Calculated properties

* SOF2 in Cm, monoclinic: BSE on r2SCAN sulfur K-edge XANES linear dichroic signal 1.87 Mb, BSE depth of the lowest-energy S K-edge XAS peak below the CBM 6.8 eV